Computed values

Cs2ZnF4 (space group I4/mmm); r2SCAN meta-GGA; atomic volume 19 Å³/atom
rhombohedral ZnTaF₆ (space group No. 166); HSE06 hybrid DFT; calculated band gap Eg 4.8 eV
Bi2InSe4I (space group R3m); r²SCAN+rVV10; electron DOS mass 0.64 m0; electron effective mass in the lightest direction 0.40 m0; heaviest principal electron mass 4.94 m0; splitting between the lowest and next conduction bands at the conduction band minimum 0.59 eV; hole DOS mass 6.86 m0; mh* along the lightest direction 1.36 m0
Tl2I3Br (space group P4/mmm); r²SCAN+rVV10; net spin moment 0.0 μB/atom